Crystal	Symmetry	System	Theory	Remark	Migration barrier Em (∥ [001]) [eV]	3D migration barrier [eV]	Solution energy at the highest saddle point, relative to bulk Ru [eV]
hexagonal Ti₅Si₃	P6₃/mcm	Ru diffusing interstitially	RPBE on r2SCAN geometries	not checked against measurements	0.38	2.92	1.48